DFT results

compound	system	theory	remark	vibrational zero-point correction to ΔE‡ with respect to the pre-reaction adsorption complex [eV]	zero-point correction to the barrier measured from the separated reactants [eV]
Si(111), with one F on each top Si atom	etch step (*Si)2SiF2 + H2O(g) → (*Si)SiF2(OH) + *SiH (H2O breaking the Si-Si back bond; once the site has reacted with 1 F2), 1.15 nm² cell	r2SCAN+rVV10	an adsorbed atom starts beneath the surface; the saddle covers only a later part of the step	0.01	0.08